Simulation summary

cubic ordered AlSb0.25As0.75 in P-43m, no. 215 | PET-OMAD-S+D3(BJ) (machine-learned potential) (remark: without LO-TO splitting) | highest zone-center phonon frequency 386 cm⁻¹